{"formula": "triclinic RbNbO3(01-1)", "case": "terminated by half a layer of Rb, with O beneath", "xc": "r2SCAN meta-GGA", "surface relaxation Δz of the outer Rb atoms (relative to the slab center, outward positive) [angstrom]": -0.06}